Simulation summary

- AuCuSn8 (space group C222), (010) surface, 17.4 Å film: DFT (PBEsol) surface energy 0.5 J/m²
- PdAuSn8 (space group C222), (100) surface, 9.9 Å film: DFT (PBE) surface energy 0.6 J/m²
- CGe<sub>4</sub>Si<sub>5</sub> (space group R3m), (11-20) face, 5.6 Å thick: MACE-MPA-0 (machine-learned potential) surface energy 0.7 J/m²
- MoNTa (space group P4/nmm), (100) face, 7.7 Å thick: r2SCAN meta-GGA (remark: doubtful: it includes the strain energy of another functional's geometry) surface energy 3.4 J/m²
- CN<sub>5</sub>Ta<sub>6</sub> (space group Amm2), (010) face, 9.1 Å thick: RPBE (remark: doubtful: it includes the strain energy of another functional's geometry) surface energy 3.1 J/m²
- O<sub>4</sub>RuTi (space group Cmmm), (010) face, 13.3 Å thick: PET-OMat-S (machine-learned potential) surface energy 0.5 J/m²
- Pt2Ge3 (space group Pnma), (001) surface, 9.3 Å film: optB88-vdW (remark: doubtful: it includes the strain energy of another functional's geometry) surface energy 1.3 J/m²
- Pt, (110) face, 6.9 Å thick: RPBE+SOC (remark: doubtful: it includes the strain energy of another functional's geometry) surface energy 1.6 J/m²; vs experiment: Pt (Fm-3m): mean surface energy = 2.28 J/m² (polycrystal)